First-principles data

Q: What does r2SCAN+rVV10 give for SiSn in F-43m?
A: The volume is 27.1 Å³/atom.

Q: What does rSCAN give for ZrV₂N₃ in I4/mmm, No. 139 (in the ZrTi₂N₃ lattice)?
A: The density of states within about 0.2 eV of the Fermi level is 0.664 states/eV per atom.

Q: What does SevenNet-l3i5 (machine-learned potential) give for ZrTi₃O₈ in P1, No. 1?
A: The volume is 12.6 Å³/atom.

Task: estimate the PET-OMat-S (machine-learned potential) result for Sc₂InN₃ in I4/mmm, No. 139 (remark: without LO-TO splitting).
Answer: highest zone-center phonon 559 cm-1